Calculations on amorphous Ta50Si20N30 with one Ta atom replaced by Au (site average) with PBEsol on r²SCAN geometries (remark: not checked against measurements; a learned potential made the glass; some hops differ from the host atom's; only 2 sites gave a value; sites were chosen for an easy hop of the host's atom) yield an E_bind to an adjacent Ta vacancy (> 0 for attraction) of 0.57 eV.
With PBEsol on r²SCAN geometries, we obtain for Rh on Ta's site in amorphous TaB2 (mean over sites) (remark: not checked against measurements; a learned potential made the glass; some hops differ from the host atom's; sites were chosen for an easy hop of the host's atom) an E_bind to an adjacent Ta vacancy (> 0 for attraction) of -0.11 eV and a difference in vacancy-mediated diffusion activation energy from Ta self-diffusion, taken as barrier difference less vacancy binding energy of -1.24 eV.
Calculations on amorphous TaN with one Ta atom replaced by Mg (site average) with r²SCAN (remark: not checked against measurements; a learned potential made the glass; only 2 sites gave a value; sites were chosen for an easy hop of the host's atom) yield an E_bind to an adjacent Ta vacancy (> 0 for attraction) of 0.42 eV and a difference in vacancy-mediated diffusion activation energy from Ta self-diffusion, taken as barrier difference less vacancy binding energy of -2.13 eV.
Calculations on amorphous Ru37Ta37N26 with one Ta atom replaced by Si (site average) with PBEsol on r²SCAN geometries (remark: not checked against measurements; a learned potential made the glass; some hops differ from the host atom's; only 2 sites gave a value; sites were chosen for an easy hop of the host's atom) yield an E_bind to an adjacent Ta vacancy (> 0 for attraction) of 0.56 eV and a difference in vacancy-mediated diffusion activation energy from Ta self-diffusion, taken as barrier difference less vacancy binding energy of -1.41 eV.
Calculations on amorphous Ta2N with one Ta atom replaced by Ga (site average) with RPBE on r²SCAN geometries (remark: not checked against measurements; a learned potential made the glass; only 1 site gave a value; sites were chosen for an easy hop of the host's atom) yield an E_bind to an adjacent Ta vacancy (> 0 for attraction) of 0.38 eV, a vacancy-mediated migration barrier into an adjacent Ta vacancy of 0.41 eV and a difference in vacancy-mediated diffusion activation energy from Ta self-diffusion, taken as barrier difference less vacancy binding energy of -0.68 eV.
Calculations on amorphous Ta50N32O18 with one Ta atom replaced by Au (site average) with r²SCAN (remark: not checked against measurements; a learned potential made the glass; some hops differ from the host atom's; only 2 sites gave a value; sites were chosen for an easy hop of the host's atom) yield an E_bind to an adjacent Ta vacancy (> 0 for attraction) of -0.22 eV.
Calculations on amorphous Ta36Si14N50 with one Ta atom replaced by Si (site average) with PBEsol on r²SCAN geometries (remark: not checked against measurements; a learned potential made the glass; only 1 site gave a value; sites were chosen for an easy hop of the host's atom) yield an E_bind to an adjacent Ta vacancy (> 0 for attraction) of -0.06 eV, a vacancy-mediated migration barrier into an adjacent Ta vacancy of 0.94 eV and a difference in vacancy-mediated diffusion activation energy from Ta self-diffusion, taken as barrier difference less vacancy binding energy of 0.01 eV.
Calculations on Mo on Ta's site in amorphous Ir45Ta55 (mean over sites) with PBEsol on r²SCAN geometries (remark: not checked against measurements; a learned potential made the glass; only 2 sites gave a value; sites were chosen for an easy hop of the host's atom) yield an E_bind to an adjacent Ta vacancy (> 0 for attraction) of -0.49 eV and a vacancy-mediated migration barrier into an adjacent Ta vacancy of 0.84 eV.
Calculations on Sn on Ta's site in amorphous Ta75Si25 (mean over sites) with RPBE on r²SCAN geometries (remark: not checked against measurements; a learned potential made the glass; only 2 sites gave a value; sites were chosen for an easy hop of the host's atom) yield an E_bind to an adjacent Ta vacancy (> 0 for attraction) of 0.30 eV.
With RPBE on r²SCAN geometries, we obtain for amorphous Ta75Si25 with one Ta atom replaced by Ag (site average) (remark: not checked against measurements; a learned potential made the glass; sites were chosen for an easy hop of the host's atom) an E_bind to an adjacent Ta vacancy (> 0 for attraction) of 0.37 eV, a vacancy-mediated migration barrier into an adjacent Ta vacancy of 0.32 eV and a difference in vacancy-mediated diffusion activation energy from Ta self-diffusion, taken as barrier difference less vacancy binding energy of -0.50 eV.
Calculations on Sn on Ta's site in amorphous Ta36Si14N50 (mean over sites) with r²SCAN (remark: not checked against measurements; a learned potential made the glass; some hops don't start from their lowest state; the glass settled further at some sites; only 1 site gave a value; sites were chosen for an easy hop of the host's atom) yield an E_bind to an adjacent Ta vacancy (> 0 for attraction) of 0.85 eV.
Calculations on Sn on Ta's site in amorphous TaN (mean over sites) with r²SCAN (remark: not checked against measurements; a learned potential made the glass; some hops differ from the host atom's; only 1 site gave a value; sites were chosen for an easy hop of the host's atom) yield an E_bind to an adjacent Ta vacancy (> 0 for attraction) of 2.29 eV and a difference in vacancy-mediated diffusion activation energy from Ta self-diffusion, taken as barrier difference less vacancy binding energy of -1.86 eV.
With RPBE on r²SCAN geometries, we obtain for amorphous TaN with one Ta atom replaced by Ge (site average) (remark: not checked against measurements; a learned potential made the glass; some hops don't start from their lowest state; the glass settled further at some sites; some hops differ from the host atom's; sites were chosen for an easy hop of the host's atom) an E_bind to an adjacent Ta vacancy (> 0 for attraction) of -0.07 eV.
With PBEsol on r²SCAN geometries, we obtain for amorphous Ni50Ta50 with one Ta atom replaced by Ru (site average) (remark: not checked against measurements; a learned potential made the glass; only 2 sites gave a value; sites were chosen for an easy hop of the host's atom) an E_bind to an adjacent Ta vacancy (> 0 for attraction) of -0.55 eV and a vacancy-mediated migration barrier into an adjacent Ta vacancy of 0.65 eV.
With r²SCAN, we obtain for substitutional vanadium on an tantalum site in a-Ru50Ta50 (site average) (remark: not checked against measurements; a learned potential made the glass; only 1 site gave a value; sites were chosen for an easy hop of the host's atom) an E_bind to an adjacent Ta vacancy (> 0 for attraction) of -0.02 eV.
Calculations on amorphous TaN with one Ta atom replaced by P (site average) with RPBE on r²SCAN geometries (remark: not checked against measurements; a learned potential made the glass; some hops don't start from their lowest state; some hops differ from the host atom's; sites were chosen for an easy hop of the host's atom) yield an E_bind to an adjacent Ta vacancy (> 0 for attraction) of 0.18 eV and a difference in vacancy-mediated diffusion activation energy from Ta self-diffusion, taken as barrier difference less vacancy binding energy of -1.11 eV.
With PBEsol on r²SCAN geometries, we obtain for amorphous Ta50Si20N30 with one Ta atom replaced by Ir (site average) (remark: not checked against measurements; a learned potential made the glass; sites were chosen for an easy hop of the host's atom) an E_bind to an adjacent Ta vacancy (> 0 for attraction) of 0.05 eV, a vacancy-mediated migration barrier into an adjacent Ta vacancy of 1.13 eV and a difference in vacancy-mediated diffusion activation energy from Ta self-diffusion, taken as barrier difference less vacancy binding energy of -0.65 eV.
Calculations on amorphous Cu50Ta50 with one Ta atom replaced by Sn (site average) with RPBE on r²SCAN geometries (remark: not checked against measurements; a learned potential made the glass; only 2 sites gave a value; sites were chosen for an easy hop of the host's atom) yield an E_bind to an adjacent Ta vacancy (> 0 for attraction) of 0.36 eV and a vacancy-mediated migration barrier into an adjacent Ta vacancy of 0.24 eV.
Calculations on amorphous Ta4N5 with one Ta atom replaced by La (site average) with r²SCAN (remark: not checked against measurements; a learned potential made the glass; some hops differ from the host atom's; only 2 sites gave a value; sites were chosen for an easy hop of the host's atom) yield an E_bind to an adjacent Ta vacancy (> 0 for attraction) of 0.44 eV and a difference in vacancy-mediated diffusion activation energy from Ta self-diffusion, taken as barrier difference less vacancy binding energy of -0.05 eV.
Calculations on amorphous TaB2 with one Ta atom replaced by Al (site average) with r²SCAN (remark: not checked against measurements; a learned potential made the glass; sites were chosen for an easy hop of the host's atom) yield an E_bind to an adjacent Ta vacancy (> 0 for attraction) of 0.10 eV, a vacancy-mediated migration barrier into an adjacent Ta vacancy of 0.63 eV and a difference in vacancy-mediated diffusion activation energy from Ta self-diffusion, taken as barrier difference less vacancy binding energy of -1.36 eV.
Calculations on amorphous Ta50Si20N30 with one Ta atom replaced by Ti (site average) with r²SCAN (remark: not checked against measurements; a learned potential made the glass; sites were chosen for an easy hop of the host's atom) yield an E_bind to an adjacent Ta vacancy (> 0 for attraction) of 0.00 eV, a vacancy-mediated migration barrier into an adjacent Ta vacancy of 1.20 eV and a difference in vacancy-mediated diffusion activation energy from Ta self-diffusion, taken as barrier difference less vacancy binding energy of -0.57 eV.
With PBEsol on r²SCAN geometries, we obtain for Al on Ta's site in amorphous Ta50N32O18 (mean over sites) (remark: not checked against measurements; a learned potential made the glass; some hops don't start from their lowest state; sites were chosen for an easy hop of the host's atom) an E_bind to an adjacent Ta vacancy (> 0 for attraction) of 0.35 eV.
With PBEsol on r²SCAN geometries, we obtain for amorphous TaB2 with one Ta atom replaced by Mo (site average) (remark: not checked against measurements; a learned potential made the glass; sites were chosen for an easy hop of the host's atom) an E_bind to an adjacent Ta vacancy (> 0 for attraction) of -0.04 eV, a vacancy-mediated migration barrier into an adjacent Ta vacancy of 1.67 eV and a difference in vacancy-mediated diffusion activation energy from Ta self-diffusion, taken as barrier difference less vacancy binding energy of -0.26 eV.
With r²SCAN, we obtain for Ir on Ta's site in amorphous Ru37Ta37N26 (mean over sites) (remark: not checked against measurements; a learned potential made the glass; some hops differ from the host atom's; only 2 sites gave a value; sites were chosen for an easy hop of the host's atom) an E_bind to an adjacent Ta vacancy (> 0 for attraction) of -0.45 eV and a difference in vacancy-mediated diffusion activation energy from Ta self-diffusion, taken as barrier difference less vacancy binding energy of -0.34 eV.
With r²SCAN, we obtain for amorphous Ta2N with one Ta atom replaced by Zr (site average) (remark: not checked against measurements; a learned potential made the glass; sites were chosen for an easy hop of the host's atom) an E_bind to an adjacent Ta vacancy (> 0 for attraction) of 0.57 eV, a vacancy-mediated migration barrier into an adjacent Ta vacancy of 0.63 eV and a difference in vacancy-mediated diffusion activation energy from Ta self-diffusion, taken as barrier difference less vacancy binding energy of -0.73 eV.
Calculations on Pd on Ta's site in amorphous Ta50Si20N30 (mean over sites) with r²SCAN (remark: not checked against measurements; a learned potential made the glass; sites were chosen for an easy hop of the host's atom) yield an E_bind to an adjacent Ta vacancy (> 0 for attraction) of 0.16 eV, a vacancy-mediated migration barrier into an adjacent Ta vacancy of 0.56 eV and a difference in vacancy-mediated diffusion activation energy from Ta self-diffusion, taken as barrier difference less vacancy binding energy of -1.37 eV.
With RPBE on r²SCAN geometries, we obtain for amorphous Cu50Ta50 with one Ta atom replaced by Cu (site average) (remark: not checked against measurements; a learned potential made the glass; only 2 sites gave a value; sites were chosen for an easy hop of the host's atom) an E_bind to an adjacent Ta vacancy (> 0 for attraction) of -0.15 eV and a vacancy-mediated migration barrier into an adjacent Ta vacancy of 0.37 eV.
With PBEsol on r²SCAN geometries, we obtain for amorphous Ta50Si20N30 with one Ta atom replaced by Li (site average) (remark: not checked against measurements; a learned potential made the glass; sites were chosen for an easy hop of the host's atom) an E_bind to an adjacent Ta vacancy (> 0 for attraction) of 0.16 eV.